compound & case & method & remark & result \\
\hline
amorphous InGaZnO4 & Ga atom (neighbours O at 1.81, 1.82, 1.86 and 1.90 Å; nearest metal Zn at 3.09 Å; 2.46 Å from the defect) at interstitial H (charge +1; as a hydroxyl; nearest metals Ga at 2.5 Å, Ga at 2.6 Å, In at 2.6 Å, Ga at 2.9 Å and Zn at 3.1 Å) & HSE06 on r2SCAN geometries & such values missed their lab check; a learned potential made the glass & NQCC C_Q for Ga-71 -18.6 MHz; EFG asymmetry parameter η 0.32 \\
α-cristobalite SiO2(101) with 4.9 single silanols per nm² & N atom (in Cl2H3HfN2; bonded to H, N and Hf; accepting an H bond from O) of the adsorbed product of the step O-HfCl3* + N2H4 → O-HfCl2(NHNH2)* + HCl (earlier: HfCl4 binds at O-H and loses Cl as HCl), coverage 0.61 per nm² & r2SCAN ΔSCF on r2SCAN+rVV10 geometries & its lab check passed, but had no case like this; the product may have lower forms & N 1s core-level binding energy (CLBE, from the surface's pre-adsorption vacuum level, aligned to one measured peak) 404.65 eV \\
hydroxylated (001) surface of monoclinic HfO$_2$ with 7.6 bridging OH groups per nm² & band of the antisymmetric deformation of CH3 bonded to Si (6 modes per cell) at the reacting site after the step O-H* + SiMe3(NMe2) → O-SiMe3* + HNMe2, 1.1 nm² cell & r2SCAN+rVV10 & such values missed their lab check in r2SCAN+rVV10; the product may have lower forms & intensity-weighted mean harmonic frequency 1455 cm⁻¹; harmonic band position after H → D exchange 1049 cm⁻¹ \\
bare Ru(0001) & ordered monolayer of the phosphonic acid C11H25O3P (R-PO(OH)2 → RPO3H* + ½ H2, R = undecyl), 3.17 molecules per nm², 1 per cell & rev-vdW-DF2 & not checked against measurements & reaction energy per molecule relative to the uncoated surface and gas-phase molecules (negative = favorable) -2.79 eV; area-normalized reaction energy with respect to the uncoated substrate and the vapor (negative values favorable) -8.8 eV/nm²; work function of the bare surface 5.34 eV \\
bare Si(100), with buckled dimers (p(2×2)) & Si atom (in C3H9OSi; bonded to O and 3 C) of reacted SiMe3(OMe) (split into C3H9OSi (on Si) and CH3 (on Si)), coverage 0.85 per nm² & r2SCAN+rVV10 & other products may be lower & d_Si-O 1.66 Å; smallest bond length d(Si–C) 1.86 Å; Si-C bond length (max) 1.87 Å; perpendicular height above the outermost heavy atom of the adsorbate-free substrate 2.4 Å \\